DFT results

Within r2SCAN+rVV10, the reaction Zr* + F* + Zn(C2H5)2(g) → Zr(C2H5)* + ZnF(C2H5)(g) at a top Zr atom (originally bonded to 6 F) on amorphous ZrF4 (a-ZrF4) (1.39 nm² surface cell) (remark: not checked against measurements; one site of one small amorphous model) is found to have a ΔE_rxn for the ligand-uptake step of 1.01 eV.
Within r2SCAN, a Zn atom (bonded to 4 O at 1.86 to 2.11 Å) in amorphous Ga-Zn oxide (Ga:Zn = 1:1) (defect-free, quenched sample 4) (remark: such values missed their lab check; a learned potential made the glass) is found to have a ⁶⁷Zn NMR quadrupolar coupling parameter C_Q of -32.5 MHz and an EFG asymmetry parameter η of 0.57.
the splitting of surface-bound CH3CH2OH into surface-bound CH3CHOH and H on the iridium (111) surface already carrying 1.9 cyclopentadienyl ligands per square nanometer (surface cell area 1.61 nm²) was studied in r2SCAN+rVV10//rev-vdW-DF2 (remark: not checked against measurements; the layer has a lower arrangement that the search missed), where its energy change of the surface reaction, each species adsorbed on its own equals -0.33 eV.
α-Ga2O3 (R-3c) doped with F on 1.04% of the O sites (6.5×10²⁰ cm⁻³) (periodically repeated neutral dopants, lattice constants fixed at the undoped r2SCAN values, no SOC) was studied in LAK on r2SCAN geometries (remark: the same calculation in HSE06 missed its lab check), where its calculated doping-induced band gap change between the host-like band edges equals -0.039 eV.
Within r2SCAN, Er replacing Ge in zinc blende Ge0.5Si0.5 (F-43m, no. 216) (ordered model, q = +1, Er relaxed off-site) (remark: sensitive to a small gap between the defect's levels) is found to have an Er–Si bond-stretching force constant k (2 closest Si among the neighbours of Er and of its original site) of 6.6 eV/Å² and a longitudinal spring constant between erbium and its 3rd through 4th nearest silicon atoms among the neighbors of its relaxed and initial positions of 5.2 eV/Å².
Within HSE06, a v_O-Sr_Hf pair in HfZrO4 (Pc) (polar orthorhombic phase, Hf and Zr in alternate (001) planes, charge +1, spin 1/2, on the O site with 2 Hf and 1 Zr at a mean 2.11 Å, about C1 symmetry, nucleus: O with 1 Hf at 2.11 Å, 2 Zr at 2.17 to 2.18 Å and 1 Sr at 2.72 Å, 2.67 Å from the atom with the most spin) (remark: this charge is never the stable one) is found to have a ¹⁷O hyperfine coupling (Axx + Ayy + Azz)/3 of -5.14 MHz, a ¹⁷O dipolar hyperfine coupling T (A∥ = a_iso + 2T) of -3.21 MHz, a ∫(ρ↑ − ρ↓) dV over the atom's Voronoi cell of 0.017 electrons, a s-orbital spin population in the atom's PAW sphere of 0.001 electrons and a p-projected spin magnetization within the atom's PAW sphere of 0.015 electrons.
Within LC-ωPBE-D3(BJ)/SMD//B3LYP-D4, the oxidation of the In–Sb bond in the InSb cluster model InCl2(H2O)-SbH2 by Br2 in aqueous solution (3 additional explicit water molecules, 1 M etchant, stepwise oxidation) (remark: this method missed its lab check; the vibrations don't confirm a saddle; includes the metal's uptake of water; the metal may hold too few waters) is found to have a Gibbs free energy of TS2 (In–Sb bond cleavage) relative to the separated reactants at 25 °C of -176.6 kJ mol⁻¹.
Within HSE06, a v_O-Ca_Ga pair in beta-Ga2O3 (C2/m) (3 Ga around the O site (mean 1.91 Å) and 6 O around the Ga site (mean 2.00 Å), M = 1 μ_B for charge +2, 0 μ_B for charge +1, charge +2 in its metastable form) (remark: the host also self-traps holes; from an extrapolated curve; such barriers missed their lab check, and real ones can be far lower) is found to have a non-radiative hole-capture barrier by Marcus theory, starting from charge state +1 of 0.17 eV.